| Crystal | Case | Method | Remark | Log10 of the net rate per site in s⁻¹, ignoring competing reactions (150 °C) | Log10 of the net rate per site in s⁻¹, ignoring competing reactions (250 °C) | Log10 of the net rate per site in s⁻¹, ignoring competing reactions (350 °C) |
|---|---|---|---|---|---|---|
| amorphous SiO2 with 4.1 OH per 100 Å² of surface | reaction [C5H9O2]* + Mo(CO)6 → [C5H9O2]Mo(CO)5* + CO at a full inhibitor layer of pivalic acid (bound by tBuCOOH + OH* → C5H9O2* + H2O; 2.8 per nm²), 1.45 nm² cell, gas at 10 Pa | transition-state theory on rev-vdW-DF2//r²SCAN+rVV10 | not checked against measurements; one patch of a glass that a learned potential made; the slab has a lower form; with estimated vibrations | -12.6 | -10.1 | -8.5 |